transition-state theory on HSE06-D3(BJ)//r2SCAN+rVV10 gives the reaction O-H* + HfCp2Cl2 → O-Hf(C5H5)2Cl* + HCl (HfCp2Cl2 = dichlorobis(cyclopentadienyl)hafnium) at a full inhibitor layer of bis(dimethylamino)dimethylsilane (bound by SiMe2(NMe2)2 + H* → SiC4H12N* + C2H7N; 2.1 per nm²) on amorphous SiO2 with 4.1 OH per nm² (1.45 nm² cell, gas at 10 Pa) (remark: not checked against measurements; an unconfirmed saddle; one patch of a glass that a learned potential made; the slab has a lower form; with estimated vibrations) a Arrhenius activation energy of the reaction from the adsorbed state (250 °C) of 1.82 eV, a log10 of the rate constant of the reaction from the adsorbed state in s⁻¹ (250 °C) of -6.9, a log10 of the reverse rate constant in s⁻¹ (250 °C) of 11.3 and a log10 of the reaction probability per collision (250 °C) of -16.4.